DFT results

*CO2 → *CO + *O on Ru(10-15) predosed with oxygen to 8.9 atoms nm⁻², periodic surface cell of 1.35 square nanometres | r2SCAN+rVV10//rev-vdW-DF2 (remark: not checked against measurements; the layer rearranges into a higher form than its reference, and a lower one may exist; the search may have missed a lower arrangement of the layer) | energy of reaction with all species adsorbed separately: 0.13 eV